Simulation summary

Q: What does PET-MAD-S 1.6 (machine-learned potential) give for rhombohedral germanium selenide ((0001)-plane biaxial strain: +2%, cell clamped out of plane) (remark: doubtful: it relaxed to a cell whose proportions differ from the given one's by over 8%)?
A: The lowest zone-centre optic mode frequency (negative when imaginary) is 118.5 1/cm.

Task: estimate the GFN1-xTB (tight binding) result for AlAs₃Ga₂ (space group P3m1).
Answer: lowest zone-centre optic mode frequency (negative when imaginary) 43.17 1/cm

Q: What does rigid-ion Morse (force field) give for zirconium germanate (space group Cmmm)?
A: The lowest zone-centre optic mode frequency (negative when imaginary) is 137.5 1/cm.

Task: estimate the rVV10 result for Hf₃S₈Sn (space group P3̄m1).
Answer: lowest zone-centre optic mode frequency (negative when imaginary) 16.05 1/cm

Q: What does GGA-PBEsol give for Ga₂InP₃ (space group Imm2)?
A: The lowest zone-centre optic mode frequency (negative when imaginary) is 76.14 1/cm.

Q: What does MACE-MPA-0 (machine-learned potential) give for theta-tantalum nitride (space group P6̄m2) ((0001)-plane biaxial strain: +2.4%, cell clamped out of plane)?
A: The lowest zone-centre optic mode frequency (negative when imaginary) is 384.4 1/cm.

Task: estimate the GGA-PBE result for Ba₂O₆TiZr (space group Fm3̄m) (at 5 gigapascals).
Answer: lowest zone-centre optic mode frequency (negative when imaginary) 112.6 1/cm, ε∞ (isotropic average) 5.611, polarization-averaged long-wavelength refractive index 2.369 and birefringence n∥ − n⊥ relative to the optic axis 0.000

Task: estimate the r²SCAN result for GeSi (space group P2₁/m) (+2.4% equibiaxial strain in (001)).
Answer: lowest zone-centre optic mode frequency (negative when imaginary) 90.36 1/cm

Task: estimate the GGA-PBEsol result for Li2TiF6 (space group P42/mnm).
Answer: lowest zone-centre optic mode frequency (negative when imaginary) 72.94 1/cm

Task: estimate the LDA result for CdO₂Zn (space group P3m1).
Answer: lowest zone-centre optic mode frequency (negative when imaginary) 45.65 1/cm

Q: What does PBE+D3(BJ) give for GaAl2BN4 (space group P-6m2)?
A: The lowest zone-centre optic mode frequency (negative when imaginary) is -160.2 1/cm, the ε∞ (isotropic average) is 5.392 and the polarization-averaged long-wavelength refractive index is 2.322.

Q: What does GGA-PBE give for HfO₁₀Zr₄ (space group I4/m)?
A: The lowest zone-centre optic mode frequency (negative when imaginary) is 102.3 1/cm.

Task: estimate the PET-OMAD-S (machine-learned potential) result for BGaN₂ (space group R3m).
Answer: lowest zone-centre optic mode frequency (negative when imaginary) 260.7 1/cm

Q: What does GFN1-xTB (tight binding) give for zinc-blende GaAs (space group F-43m) (+2% biaxial strain in the (110) plane)?
A: The lowest zone-centre optic mode frequency (negative when imaginary) is 195.9 1/cm.

Q: What does PBE+D3(BJ) give for Cd₂HgS₂Se (space group P3m1)?
A: The lowest zone-centre optic mode frequency (negative when imaginary) is 24.06 1/cm.

Q: What does GGA-PBE give for AlGaSb₂ (space group R3m)?
A: The lowest zone-centre optic mode frequency (negative when imaginary) is 46.38 1/cm.

Task: estimate the r²SCAN result for GeO₆Sr₂Ti (space group Fm3̄m).
Answer: lowest zone-centre optic mode frequency (negative when imaginary) 80.29 1/cm

Q: What does MACE-MPA-0 (machine-learned potential) give for LuO₈Ta₂Y (space group P2)?
A: The lowest zone-centre optic mode frequency (negative when imaginary) is 56.45 1/cm.

Q: What does SevenNet-l3i5 (machine-learned potential) give for rock-salt scandium nitride (+2% equibiaxial strain in (001))?
A: The lowest zone-centre optic mode frequency (negative when imaginary) is 271.4 1/cm.

Task: estimate the PET-OMat-S (machine-learned potential) result for Al₃B₃N₅P (space group P3m1).
Answer: lowest zone-centre optic mode frequency (negative when imaginary) 89.51 1/cm

Task: estimate the SevenNet-0+D3(BJ) (machine-learned potential) result for GaO₃Sc (space group C2/m).
Answer: lowest zone-centre optic mode frequency (negative when imaginary) 87.85 1/cm

Task: estimate the SevenNet-0+D3(BJ) (machine-learned potential) result for 1T-tin diselenide (space group P3̄m1) (+1.5% equibiaxial strain in (0001)).
Answer: lowest zone-centre optic mode frequency (negative when imaginary) 118.6 1/cm

Task: estimate the r²SCAN result for Ru₂TaTi (space group Fm3̄m) (at 3 gigapascals).
Answer: lowest zone-centre optic mode frequency (negative when imaginary) 169.8 1/cm

Q: What does PET-MAD-S 1.6 (machine-learned potential) give for InGaP2 (space group P3m1) (+2.4% biaxial strain in the (0001) plane, other dimensions held)?
A: The lowest zone-centre optic mode frequency (negative when imaginary) is 68.96 1/cm.